| Crystal | Symmetry | System | Method | Theoretical minimum direct band gap [eV] |
|---|---|---|---|---|
| monoclinic ordered Ge0.5Si0.5O2 | P2/c, #13 | (001) surface, 7.0 Å thin film | DFT-r2SCAN | 3.560 |
| O3-CoNaO2 | R-3m, #166 | (11-20) surface, 7.2 Å thin film | DFT-r2SCAN | 0.471 |